{"formula": "an O vacancy with added H near the interface of amorphous ZrO2 on amorphous Al2O3", "case": "5.2 Å into the amorphous Al2O3 from interface 1", "xc": "hybrid DFT (HSE06)", "remark": "one site in one model; a metastable level; the glass itself may hold the carrier; includes a wider rearrangement of the stack; this method missed its lab check", "(+1/0) charge transition level above the VBM of amorphous ZrO2 [eV]": 4.74}